formula & system & theory & remark & lower bound on log10 of the Ru(0001)-to-fluorinated-Al2O3 uptake rate ratio (150 °C) & lower bound on log10 of the Ru(0001)-to-fluorinated-Al2O3 uptake rate ratio (250 °C) & lower bound on log10 of the Ru(0001)-to-fluorinated-Al2O3 uptake rate ratio (350 °C) & upper bound on log10 of the ratio of the uptake rate on Ru(0001) to that on fluorinated Al2O3 at 150 °C & upper bound on log10 of the ratio of the uptake rate on Ru(0001) to that on fluorinated Al2O3 at 250 °C & upper bound on log10 of the ratio of the uptake rate on Ru(0001) to that on fluorinated Al2O3 at 350 °C \\
\hline
bare Ru(0001) vs. amorphous Al2O3 with 7.2 F per nm² & initial uptake of bis(cyclopentadienyl)ruthenium with no inhibitor, precursor pressure of 10 Pa & transition-state theory on r2SCAN+rVV10 (no better than guessing on published processes) & this method missed its lab check on sticking probabilities; first steps on ideal surfaces, not a film's selectivity; one patch of a glass that a learned potential made; the limits are for a further step that takes 1 s or no time; the slab has a lower form; this approach missed its lab check on selectivity; uptake on Ru(0001) may be too high; uptake on fluorinated Al2O3 may be too low & 31.2 & 26.1 & 22.6 & 38.9 & 34.7 & 31.8 \\